DFT results

Formula	Symmetry	Case	Functional	Remark	Result
o-HfO<sub>2</sub>	Pca2<sub>1</sub>, #29	C atom occupying an O lattice site paired with a Ti atom occupying a Hf lattice site (CO–TiHf), lowest-energy structure taken separately for each charge	DD-r2SCAN	the pair may not be bound; the supercell may bias an open shell's anisotropy; not checked against measurements	strain derivative of the defect formation energy, dE_f/dε, for biaxial tension in the (001) plane, q = -3, E<sub>F</sub> at the VBM -191 meV/%; formation energy strain slope, uniaxial tension ∥ [100], q = -3, E<sub>F</sub> − E<sub>VBM</sub> = 0 -5 meV/%
In-Ga-Zn oxide (amorphous, 3:1:2 metal atomic ratio)	-	Ga atom (neighbours O at 1.83, 1.85 and 1.86 Å; nearest metal Ga at 3.10 Å; 1.73 Å from the defect) with the most spin in its sphere at an O vacancy (charge +1; the missing O was bonded to 2 In and 1 Ga; nearest metals Ga at 1.7 Å, In at 2.1 Å, In at 2.4 Å, Ga at 3.4 Å and Zn at 3.5 Å)	r²SCAN	a learned potential made the glass; this form is never the stable one in HSE06	s-orbital spin population in the atom's PAW sphere 0.090 electrons; l = 1 projected spin population in the atom's PAW augmentation sphere 0.094 electrons; n<sub>d</sub>↑ − n<sub>d</sub>↓ in the atom's PAW sphere 0.006 electrons